Calculated properties

- amorphous Al2O3 surface with OH at an areal density of 7.2 nm⁻², Cl atom (in C2H6ClSi; bonded to Si) of reacted SiMe2Cl2 (split into C2H6ClSi (on O) and Cl (with no bond to the surface)), θ = 0.90 nm⁻²: PBEsol ΔSCF on r2SCAN+rVV10 geometries (remark: its lab check passed, but had no case like this; one small patch, and a learned potential made the glass; the surface is metastable, as it has a lower form; other products may be lower) Cl 2p3/2 core ionization energy (relative to the vacuum level of the surface with no adsorbate, calibrated using one experimental peak) 204.88 eV
- clean (101) surface of anatase TiO2 with 1.7 O nm⁻² exchanged for Br at a ratio of 2 Br per O, reaction O(surface) + Br2(g) → 2 Br(surface) + 1/2 O2(g), 1.16 nm^2 surface supercell: r2SCAN+rVV10 (remark: not checked against measurements) coverage-averaged reaction energy, 0 → this coverage 0.33 eV